First-principles data

Q: What does PBEsol ΔSCF on r2SCAN+rVV10 geometries give for a surface Y atom (bonded to 5 O, and to O of the adsorbate; 0.8 Å below the adsorbate-free surface's top heavy atom; one of 2 alike) beside reacted EtOH (split into C2H5O (on Y) and H (on O)) on bare bixbyite Y2O3(111) (coverage 0.52 per nm²) (remark: its lab check passed, but had no case like this; its calibration, in a metal, may not carry over; other products may be lower; less sure for a transition metal in a compound)?
A: The binding energy Eb of the yttrium 3d5/2 level with respect to the vacuum level of the surface without adsorbates (calibrated to one measured line) is 160.96 eV.